Calculations on Mo-site Ta in amorphous MoN (site-averaged) with DFT (r2SCAN) (remark: not checked against measurements; a learned potential made the glass; only 2 sites gave a value; sites were chosen for an easy hop of the host's atom) yield an Eb(solute–V_Mo), neighbouring pair, positive for attraction of 0.34 eV and a vacancy-hop activation energy relative to Mo self-diffusion (migration barrier difference minus binding energy) of -0.64 eV.
With PBEsol on r2SCAN geometries, we obtain for Mo-site Rh in amorphous MoN (site-averaged) (remark: not checked against measurements; a learned potential made the glass; only 2 sites gave a value; sites were chosen for an easy hop of the host's atom) an Eb(solute–V_Mo), neighbouring pair, positive for attraction of 0.24 eV and a vacancy-hop activation energy relative to Mo self-diffusion (migration barrier difference minus binding energy) of -0.80 eV.